Q: What does HSE06 hybrid DFT give for an As dangling bond (backed by one As, one Ga and one In) with added Br near the interface of Al$_{2}$O$_{3}$ on As-terminated In$_{0.5}$Ga$_{0.5}$As(001) (d = 0.9 Å into In$_{0.5}$Ga$_{0.5}$As, interface 1: upper As-term. In$_{0.5}$Ga$_{0.5}$As(001)/Al$_{2}$O$_{3}$) (remark: one site in one model; shallow levels aren't counted; a lower structure may be missing; the passivant also bonds to other atoms)?
A: The thermodynamically stable charge state for all Fermi levels in the In$_{0.5}$Ga$_{0.5}$As gap is 0.00 e.